First-principles data

Task: estimate the DFT-r2SCAN result for rhombohedral Ba6Cr2O9 (barium chromium oxide) (R32, No. 155).
Answer: largest atomic moment 2.14 μB, magnetisation 0.00 T and lead of parallel spins over the best other order -216 meV per magnetic atom

Q: What does r2SCAN+U give for KMoF6 (Immm) (remark: the magnetic order is undecided)?
A: The largest atomic moment is 0.53 μB, the magnetisation is 0.06 T and the lead of parallel spins over the best other order is 0.0 meV per magnetic atom.